At the r2SCAN+D3(BJ)-ATM level, C₁₀H₆Cl₂AuI₄N₂ [P1̄] (remark: doubtful: it includes the strain energy of another functional's geometry) shows a ΔEf of -0.02 eV/atom.